{"compound": "germanium carbide", "space_group": "P6̄m2", "system": "freestanding sheet, 2-layer-thick film", "method": "HSE06@PBE", "calculated smallest direct gap [eV]": 2.385}